SevenNet-0 (machine-learned potential) predicts that Si2SbAs3O14 [P3] has a V/N of 13.9 Å3/atom.
HSE06@PBE predicts that a two-dimensional (2D) nanosheet of SnSSe [P2_1/m] (3 monolayers) has a CBM depth below vacuum of 5.07 eV.
WC gives the (100) LiSiNO surface [Pca2_1] (7.8 Å thick layer) an ionization energy of 6.06 eV.
PBE0@PBE gives the (110) 3C-SiC surface (7.8-Å-thick slab passivated with hydrogen) a calculated smallest direct gap of 3.793 eV. In experiments on bulk SiC (3C, F-43m), the smallest direct gap is 6.0 eV (298 K).
DFT (PBEsol) gives TiVAl2O6 [R-3] a largest on-site spin moment of 2.148 Bohr magnetons.
DFT (PBEsol) gives Cu3Ag2NaCl6 [P31m] a D_calc of 4.090 g/cc, a ⟨dNN⟩ of 2.346 Å, a unit cell dimension a of 6.647 Å, a cell length c of 6.812 Å, a mean interatomic distance between silver and its 4 nearest neighbouring atoms of 2.535 Å and a mean interatomic distance between sodium and its 4 nearest neighbouring atoms of 2.624 Å.
DFT (PBEsol) gives the (100) Cu2Ni surface [Immm] (6.2 Å thick layer) a work function φ of 4.64 eV.
MACE-MPA-0 (machine-learned potential) predicts that Sr substituting for K (14-fold site) in K3Au3Sb2 [R-3m] (1 in 12) has a substitution energy of -0.66 eV.
PBE+D3(BJ) predicts that a two-dimensional (2D) nanosheet of ordered InSe0.5S0.5 [Cm] (2 monolayers) has an ionization energy of 5.84 eV.
PET-OMat-S (machine-learned potential) predicts that Fe2Mn [Fmmm] has a lowest optical phonon frequency at Γ (imaginary shown as negative) of 122.6 cm-1.
DFT (PBEsol) predicts that the (110) C-type Lu2Si2O7 surface (5.3 Å thick layer) has a surface energy σ of 1.17 J/m2.
r²SCAN+rVV10 predicts that Sb2Ga2Se4TeS [Pm] has a density of states within about 0.4 eV of the Fermi energy of 0.221 states/eV per atom.
BLYP predicts that Cd2ZnMg3O6 [Pm] has a calculated bandgap energy of 1.03 eV.
HSE06@PBE gives the (0001) GaInO3 surface [R-3] (19.1 Å thick layer) an ionization energy of 7.43 eV.
DFT (PBE) predicts that Zn_In (next to 3 N and 1 P) in In2PN [P3m1] (1 in every 18 substituted) has a unit cell dimension a of 3.841 Å, a cell length c of 6.466 Å, an average nearest-neighbor distance at the 4-coordinate dopant site of 2.294 Å and a volumetric strain based on volume per atom of -1.558 %.
DFT (r2SCAN) gives Au_Mg in face-centered cubic Mg (1 in every 27 substituted) a unit cell dimension a of 4.442 Å, an average nearest-neighbor distance at the 12-coordinate dopant site of 3.065 Å and a volumetric strain based on volume per atom of -2.731 %.